DFT results

AuTi₅N₄ (gold titanium nitride) [No. 166]
functional: r²SCAN, for its lowest face
surface formation energy per unit area: 1.46 J m⁻²
work function: 3.33 eV

K4HgAs2 [R-3m], (0001) surface
functional: r²SCAN+rVV10
γ_surf: 0.22 J m⁻²